| crystal | symmetry | case | functional | remark | surface energy γ [J m⁻²] |
|---|---|---|---|---|---|
| Ga3PAs2 | Imm2 | (010) surface, 11.8 Å film | PBE+D3 | - | 0.77 |
| Li2PtSb | F-43m | (110) surface, 18.0 Å film | DFT (PBEsol) | doubtful: it includes the strain energy of another functional's geometry | 0.85 |
| ordered PbS₀.₅Se₀.₅ | P4mm, no. 99 | (110) surface plane, 12.3 Å slab | DFT (PBEsol) | - | 0.24 |
| BaMn₂P₂ | I4/mmm, no. 139 | (101) surface plane, 10.8 Å slab | PET-OMat-S (machine-learned potential) | - | 1.07 |
| YSc₂Al₂N₅ | C2/m, no. 12 | (100) surface plane, 4.6 Å slab | DFT (PBE) | - | 2.64 |
| antifluorite Mg₂Si | - | (111) surface plane, 11.0 Å slab | MACE-MPA-0 (machine-learned potential) | - | 0.66 |
| ordered Ba₀.₅Sr₀.₅F₂ | R3̄m, no. 166 | (112̄0) surface plane, 8.6 Å slab | revTPSS | doubtful: it includes the strain energy of another functional's geometry | 0.42 |
| Ge₂SiC | P3m1, no. 156 | (112̄0) surface plane, 9.0 Å slab | RPBE | doubtful: it includes the strain energy of another functional's geometry | 0.45 |
| Cu₄Zn | I4/m, no. 87 | (110) surface plane, 8.2 Å slab | rSCAN | doubtful: it includes the strain energy of another functional's geometry | 1.79 |
| hcp La | P6₃/mmc, no. 194 | (0001) surface plane, 6.0 Å slab | DFT (PBEsol) | - | 0.74 |
| CoCuSi4 | R-3m | (11-20) surface, 3.9 Å film | DFT (PBE) | doubtful: it includes the strain energy of another functional's geometry | 1.15 |
| ordered In₀.₄Ga₀.₄Al₀.₂P | Cm, no. 8 | (010) surface plane, 6.0 Å slab | DFT (PBEsol) | - | 0.85 |